Computed values

rev-vdW-DF2 predicts that Al2IBr (C2/m) has a d_avg (Al site to first-shell neighbours) of 2.566 Å.